DFT results

Q: What does optB88-vdW give for a neutral W vacancy in HfWSi in Pnma (24-atom cell, from the pure elements) (remark: doubtful: it includes the strain energy of another functional's geometry)?
A: The energy of formation is 1.91 eV.

Task: estimate the r²SCAN+D3(BJ)-ATM result for a neutral Pt vacancy (site 5 of 5) in ScPt12Sn3 in P4/mmm (32-atom cell).
Answer: near-Fermi-level density of states (DOS, window half-width ≈ 0.4 eV) 0.415 states/eV per atom

Q: What does r²SCAN give for Pb substituting for Mo in TiMo2AlC2 in P63/mmc (1 in 16)?
A: The near-Fermi-level density of states (DOS, window half-width ≈ 0.4 eV) is 0.448 states/eV per atom.

Task: estimate the AM05 result for an Y-for-Ta substitution (Y_Ta) in Ta₂O₅ (tantala) in Cmmm (1 in 8) (remark: doubtful: the moment doesn't fit the electron count, so bands are partly filled on this k-mesh).
Answer: calculated widest gap in the density of states around EF 2.199 eV and calculated energy gap between occupied and unoccupied states 0.000 eV
In experiments on undoped Ta2O5 (phase not stated), the band gap is 3.9 eV.